Ca11 In1 Sb9 in Iba2; r2SCAN; r2SCAN-calculated gap in the absence of spin-orbit effects 1.13 eV
Fe1 S1 Se1 in P2$_{1}$/c; r2SCAN; r2SCAN-calculated gap in the absence of spin-orbit effects 1.04 eV
SrCaLaSbO6 in P-1; r2SCAN; r2SCAN-calculated gap in the absence of spin-orbit effects 4.32 eV
Mg1 Rb2 Se2 in Ibam; r2SCAN; r2SCAN-calculated gap in the absence of spin-orbit effects 2.89 eV
BaSrNI in R-3m; r2SCAN; r2SCAN-calculated gap in the absence of spin-orbit effects 1.74 eV
Hg3HfSe2Cl6 in P-3m1; r2SCAN; r2SCAN-calculated gap in the absence of spin-orbit effects 3.35 eV
Li2 N4 Re1 Sc1 in I2$_{1}$2$_{1}$2$_{1}$; r2SCAN; r2SCAN-calculated gap in the absence of spin-orbit effects 2.48 eV
ordered K$_{1.5}$Na$_{0.5}$SnO$_{3}$ in C2/m; r2SCAN; r2SCAN-calculated gap in the absence of spin-orbit effects 3.35 eV